When Cu3Ca2 (Immm, no. 71) is calculated with PET-OMat-S (machine-learned potential) (remark: without LO-TO splitting), the highest zone-center phonon frequency is 236 cm-1.
When YLiCl4 (C2/m, no. 12) (+1% uniaxial strain along [010]) is calculated with rVV10, the volume is 24.9 Å³/atom.
When NiCu2SiO4 (P2/m, no. 10) (-0.8% uniaxial strain along [001]) is calculated with HLE17, the largest spin moment on one atom is 1.548 μB.
When CsKPbF6 (P312) is calculated with r2SCAN, the formation energy is -2.61 eV/atom.
When AlNb (P213, no. 198) is calculated with optPBE-vdW, the volume is 17.6 Å³/atom.
We ran LDA on TiGaSi (Cmcm) (-2.4% biaxial strain in the (001) plane) and found that its volume is 13.9 Å³/atom.
We ran LDA on ordered Sn0.125Si0.875 (P3m1, no. 156) (+2.4% biaxial strain in the (0001) plane) and found that its density of states within about 0.2 eV of the Fermi level is 0.098 states/eV per atom, its energy relative to the unstrained cell is 14.11 meV/atom and its mean in-plane stress, positive in tension is 4.284 GPa.
When SnMnTl2Se4 (I-42m, no. 121) is calculated with MACE-MPA-0 (machine-learned potential), the formation energy is -0.43 eV/atom.
When rucklidgeite (Bi2PbTe4) is calculated with rVV10, the lowest optical phonon at the zone centre (negative if imaginary) is 28.71 cm⁻¹.
When BiMg4Sr2Sb3 (Amm2, no. 38) is calculated with HSE06 (remark: doubtful: the cell and its end members may not have kept one structure), the energy of mixing from SrMg2Bi2 and SrMg2Sb2 in the I4/mmm structure is 1.063 meV/atom.
When BaCaZn (P4/nmm) is calculated with r2SCAN+SOC, the density of states within about 0.2 eV of the Fermi level is 0.913 states/eV per atom.
When GaCo3Sc2 (R-3m, no. 166) (-0.5% uniaxial strain along [1-100]) is calculated with PET-OMat-S (machine-learned potential) (remark: without LO-TO splitting), the highest zone-center phonon frequency is 333 cm-1.